cubic Mg2GeO4 [Fd-3m], Ag_{Mg}, substitution level 1/16
functional: r²SCAN+rVV10
calculated width of the largest electronic gap close to E_F: 2.318 eV
calculated energy separation between the highest filled and lowest empty states: 0.000 eV
experimental value: Mg2GeO4 (spinel, Fd-3m): optical gap = 5.1 eV (film, spectroscopic ellipsometry)